## monoclinic AlGaIn2O6 (Cm), V_O^× center (site 1 of 6), 30 atoms per supercell, pure elements as reference
MACE-MPA-0 (machine-learned potential) results
formation enthalpy: 4.40 eV

## orthorhombic Mo3S6Se2W (Pmm2), S_Mo^× center (next to 2 S and 4 Se), 24 atoms per supercell, pure elements as reference
PBE+D3(BJ) results
formation enthalpy: 5.42 eV

## WMoS3Te (P3m1), neutral S-on-Mo antisite, 24-atom cell, from the pure elements
PET-OMat-S+D3(BJ) (machine-learned potential) results
formation enthalpy: 5.70 eV

## orthorhombic AlAsGa5Sb5 (Pmm2), Ga_Sb^× center (site 5 of 5), 24 atoms per supercell, pure elements as reference
PET-MAD-S 1.6 (machine-learned potential) results
formation enthalpy: 1.28 eV

## trigonal GaIn3Se2Te2 (P3m1), V_In^× center (site 1 of 3), 32 atoms per supercell, pure elements as reference
PBE+D3(BJ) results
formation enthalpy: 2.33 eV

## orthorhombic ordered In0.25Al0.75Sb (Pmm2), In_Al^× center (site 2 of 2), 32 atoms per supercell, pure elements as reference
PBE results
remark: doubtful
formation enthalpy: 0.15 eV

## ferroelectric sodium nitrite, V_O^× center, 32 atoms per supercell, pure elements as reference
PBEsol results
formation enthalpy: 2.98 eV

## tetragonal ordered Mo0.5W0.5O3 (P4mm), V_Mo^× center, 32 atoms per supercell, pure elements as reference
PBE results
remark: doubtful: it includes the strain energy of another functional's geometry
formation enthalpy: 14.72 eV

## GaAlP2 (Cm), neutral P vacancy (site 3 of 6), 36-atom cell, from the pure elements
PBEsol results
formation enthalpy: 3.82 eV

## trigonal Se4SnTa (P-3m1), Se_Sn^× center, 24 atoms per supercell, pure elements as reference
PET-OMat-S (machine-learned potential) results
remark: doubtful: it includes the strain energy of another functional's geometry
formation enthalpy: 1.31 eV

## monoclinic S7Sn2TeTi2 (Pm), V_S^× center (site 7 of 7), 24 atoms per supercell, pure elements as reference
LDA results
remark: doubtful: it includes the strain energy of another functional's geometry
formation enthalpy: 1.97 eV

## Hf2SSe2Te (Pm), neutral Se vacancy (site 1 of 2), 24-atom cell, from the pure elements
PBE+D3(BJ) results
formation enthalpy: 3.31 eV